TiNi5Cu2 in I4/mmm, no. 139, (001) in-plane biaxial strain of -1.6% by EAM (force field) → mean atomic volume 11.6 Å^3/atom
WSe2 (tungsten diselenide) in Pa-3, no. 205, at a pressure of 8 GPa by GFN1-xTB (tight binding) → near-Fermi-level density of states (DOS, window half-width ≈ 0.4 eV) 1.256 states/eV per atom, enthalpy with the P-6m2 phase taken as zero 355.6 meV atom⁻¹
Ga8P4As3Sb in P3m1, no. 156, -1% [11-20] uniaxial strain by PET-OMAD-S (machine-learned potential) → mean atomic volume 21.9 Å^3/atom
C4H9Cl2F3O3PSeSb in P21/c, no. 14 by rVV10 → E_f -0.63 eV/atom
Ag3Ge in P63/mmc, no. 194 by PET-OMat-S (machine-learned potential) → E_f 0.08 eV/atom
Pb2Sn2HgS5 in Cm by r²SCAN → mean atomic volume 25.9 Å^3/atom
Mg2SnCdSe4 in C2/m, no. 12 by HLE17 → calculated band gap E_g 0.95 eV
MgCd2Te3 in Imm2 by HSE06 → calculated minimum direct energy gap 2.159 eV
Sn3HfS3Se5 in P3m1, no. 156, under biaxial strain of +2% in the (0001) plane, other dimensions fixed by HSE06 → calculated band gap E_g 1.45 eV
Sc4RhCo2Zn in R-3m, no. 166 by r2SCAN+rVV10 (remark: doubtful: it includes the strain energy of another functional's geometry) → E_f -0.47 eV/atom
Sr2Sc2O5 in P4/mmm, on the lattice of Sr2Lu2O5 by r²SCAN (remark: doubtful) → direction-averaged hole mass m_h (harmonic mean) 1.259 mₑ
LiLa2FeO6 in R-3, no. 148, under biaxial strain of -3% in the (11-20) plane, other dimensions fixed by HSEsol (remark: not the ground state) → net magnetization 0.30 μ_B/atom